Calculated properties

| formula | space group | system | theory | result |
|---|---|---|---|---|
| BMn2 | Fddd, No. 70 | +2.4% [001]/[100] shear strain | DFT-r2SCAN | DOS within ~0.4 eV of E_F 0.933 states/eV per atom; total energy per atom referenced to zero strain 2.768 meV atom⁻¹; shear stress τ 4.304 GPa |
| S2Sb2Sn2Te3 | Cm, No. 8 | - | DFT-r2SCAN | cell volume per atom 31.8 Å^3/atom |